Task: estimate the PBE0-D3(BJ) result for gaseous RuO3.
Answer: μD 0.00 D, orbital energy of the HOMO, ε_HOMO -8.79 eV, calculated HOMO/LUMO gap, ΔE(H-L) 3.82 eV, zero-point vibration energy 22.3 kJ/mol and S°(298 K) 286 J/(mol K)

Task: estimate the ωB97X-D3(BJ) result for gaseous RuCl2(CO)3.
Answer: permanent electric dipole moment (μ) 5.61 D

Task: estimate the PBE0-D3(BJ) result for gaseous SnCl4(SMe2).
Answer: magnitude of the dipole moment 6.29 D, highest occupied molecular orbital eigenvalue, ε_HOMO -8.15 eV, calculated HOMO-LUMO separation 5.30 eV, zero point energy 216.8 kJ/mol, S°(298 K) 495 J/(mol K) and harmonic IR peak position of the most intense band 367 cm^-1

Task: estimate the rev-vdW-DF2 result for gaseous Nb2Br10 (from the crystal with space group P-1, 1 formula unit per primitive cell).
Answer: net dipole moment 0.00 D, lowest harmonic wavenumber 27 cm^-1 and average Nb–Br bond length 2.548 Å

Q: What does scalar-relativistic r²SCAN give for a free pair of neutral zirconium and thallium atoms (lowest electronic state located, positive if the negative end points away from Tl)?
A: The electric dipole moment μ(r = 2.4 Å) is -2.21 D and the electric dipole moment μ(r = 2.6 Å) is -2.34 D.

Task: estimate the ωB97X-D3(BJ) result for gaseous CH3N(CH3)SiH2OSiH2OSiH2OSiH2OH.
Answer: permanent electric dipole moment (μ) 2.85 D

Q: What does PBE0-D3(BJ) give for gaseous CH3CH(CH3)NCCH2?
A: The μD is 1.41 D, the orbital energy of the HOMO, ε_HOMO is -6.58 eV, the calculated HOMO/LUMO gap, ΔE(H-L) is 6.39 eV, the zero-point vibration energy is 339.2 kJ/mol and the S°(298 K) is 344 J/(mol K).

Q: What does PBE0-D3(BJ) give for gaseous AlH2(hmds) (hmds: bis(trimethylsilyl)amido)?
A: The magnitude of the dipole moment is 0.84 D, the highest occupied molecular orbital eigenvalue, ε_HOMO is -7.11 eV, the calculated HOMO-LUMO separation is 6.15 eV, the zero point energy is 637.4 kJ/mol, the S°(298 K) is 555 J/(mol K) and the harmonic IR peak position of the most intense band is 955 cm^-1.